Simulation summary

Compound & Space group & System & Theory & Remark & Ionization energy [eV] \\
\hline
Pr$_6$N$_3$S$_4$Br & Pnma & (101) facet, terminated by S (out of PrNS) over Pr, Pr, S, N, Pr$_2$NS$_2$, S, Pr, PrN (out of PrNS) and Pr, from the bulk band edges & HSE06 & 4f levels left out & 5.41 \\
C$_{14}$H$_{18}$Cu$_2$N$_2$O$_{14}$ & P$\bar{1}$ & (1$\bar{1}$0) facet, terminated by O (out of CO) over H (out of 3 H), half a layer of H, half a layer of O, half a layer of C, half a layer of O, half a layer of H, 2 H (out of 3 H), CO, C (out of CO) and C$_2$H$_2$, from the bulk band edges & r2SCAN+rVV10 & - & 6.71 \\
RbCrO3Cl & P21/c & (001) surface, ending in O over O, from the bulk band edges & HSE06 & - & 8.52 \\
potassium scandium double molybdate & P$\bar{3}$m1 & (10$\bar{1}$2) facet, terminated by half a layer of O over half a layer of O and MoO$_2$, from the bulk band edges & HSE06 & - & 8.80 \\
Ba$_3$Si$_2$B$_6$O$_{16}$ & P$\bar{1}$ & (010) facet, terminated by Ba over O, from the bulk band edges & r2SCAN & - & 5.19 \\
MnSnF4 & P-1 & (1-10) surface, ending in half a plane of Sn2F2 over F, from the bulk band edges & HSE06 & - & 6.64 \\
IrRuBiBa$_3$O$_9$ & Cc & (110) facet, terminated by BaBi$_{1.5}$ (out of Ba$_2$Bi$_2$) over O, 2 O and 2 O, from the bulk band edges & r2SCAN & - & 2.82 \\
CH3CoNa3O7P2 & P21/m & (100) surface, ending in O (out of PO) over 2 H, C, P (out of PO) and Na, from the bulk band edges & HSE06 & - & 6.28 \\
CrCu$_2$S$_4$ & P$\bar{4}$2m & (001) facet, terminated by 2 S over Cu$_2$Cr, from the bulk band edges & r2SCAN+rVV10 & - & 5.60 \\
SrGe$_2$O$_5$ & C2/c & (011) facet, terminated by O over O, O and SrO, from the bulk band edges & r2SCAN & - & 6.39 \\
Ca3Ga3TaSi2O14 & P321 & (10-10) surface, ending in O over Ca, from the bulk band edges & HSE06 & - & 8.79 \\
Ba2SrWO6 & I4/m & (100) surface, ending in O over O and Ba2SrWO2, from the bulk band edges & HSE06 & - & 6.57 \\
scandium thiophosphate & P$\bar{1}$ & (011) facet, terminated by S over S, P and Sc, from the bulk band edges & r2SCAN+rVV10 & - & 6.78 \\
scandium sesquiselenide & C2/c & (131) facet, terminated by Sc$_2$Se$_3$ over Sc$_2$Se$_3$, from the bulk band edges & r2SCAN & - & 5.38 \\
SnPtS & Pca2$_1$ & (120) facet, terminated by Pt over Sn$_2$S$_2$, from the bulk band edges & HSE06 & - & 5.43 \\
Hg$_3$MgS$_4$ & P$\bar{4}$3m & (110) facet, terminated by Hg$_2$S$_2$ over MgHgS$_2$, from the bulk band edges & r2SCAN+rVV10 & - & 6.25 \\
barium aluminum pentafluoride & P2$_1$2$_1$2$_1$ & (001) facet, terminated by 2 F over Ba, from the bulk band edges & r2SCAN & - & 7.75 \\
Ca2NbMoO6 & C2/m & (11-1) surface, ending in O over NbMoO2, from the bulk band edges & HSE06 & - & 4.14 \\
NaFeF3 & Cmcm & (130) surface, ending in NaF over 2 F, from the bulk band edges & HSE06 & - & 4.41 \\
BiCa$_2$Na$_3$O$_6$ & Fddd & (010) facet, terminated by O over Na$_3$Ca$_2$BiO$_4$, from the bulk band edges & r2SCAN & - & 5.18 \\
CuN$_2$H$_6$Br & C2/c & (010) facet, terminated by 2 H over H$_2$Br, from the bulk band edges & HSE06 & - & 4.66 \\
C$_{30}$H$_{28}$Co$_2$N$_6$O$_{10}$ & P$\bar{1}$ & (10$\bar{1}$) facet, terminated by H (out of CH$_2$) over 3 H (out of C$_2$H$_3$O), C$_2$H$_2$ (out of C$_3$H$_3$), C, 2 N (out of CoHN$_2$), 2 C (out of C$_2$O), CO (out of CNO), 2 H, C (out of CH), H, H, O, H, CH, half a layer of H, CN (out of CNO), C$_2$O, CoHN$_2$, C, C$_3$H$_2$ (out of C$_3$H$_3$) and C$_2$H$_3$O, from the bulk band edges & r2SCAN+rVV10 & - & 4.33 \\
Li$_2$Rb$_2$GeO$_4$ & P$\bar{1}$ & (101) facet, terminated by Li over 2 Rb, from the bulk band edges & HSE06 & - & 4.91 \\
SnPb$_3$Te$_4$ & P4/mmm & (001) facet, terminated by PbTe over PbTe and PbTe, from the bulk band edges & r2SCAN+rVV10 & - & 4.17 \\
Cd4Te3S & Pmm2 & (100) surface, ending in Cd2Te2 over Cd2TeS, from the bulk band edges & r2SCAN+rVV10 & - & 5.59 \\
In$_4$P$_6$S$_{18}$ & P2$_1$/c & (100) facet, terminated by 9 S over 3 P, from the bulk band edges & r2SCAN+rVV10 & - & 6.45 \\
IrCa$_3$O$_6$ & P2$_1$/c & (001) facet, terminated by O over O and CaIr, from the bulk band edges & HSE06 & - & 6.03 \\
Co$_4$Nd$_2$Ba$_2$O$_{11}$ & Pmmm & (001) facet, terminated by 2 O over Ba, from the bulk band edges & r2SCAN & 4f levels left out & 2.87 \\
BeMgTe$_2$ & I$\bar{4}$2d & (102) facet, terminated by Te over Mg$_2$Be$_2$Te$_2$, from the bulk band edges & r2SCAN+rVV10 & - & 5.75 \\
TiAg$_2$BaS$_4$ & I222 & (010) facet, terminated by 2 S over BaAg$_2$Ti, from the bulk band edges & r2SCAN & - & 5.16 \\
MoCuF$_6$ & P$\bar{1}$ & (010) facet, terminated by F over F and F, from the bulk band edges & r2SCAN+U & - & 7.57 \\
FeCs$_5$O$_4$ & P2$_1$/c & (100) facet, terminated by Cs over O and Cs, from the bulk band edges & r2SCAN+U+rVV10 & The ionisation energy lies outside the usual range, so it may be wrong & 1.38 \\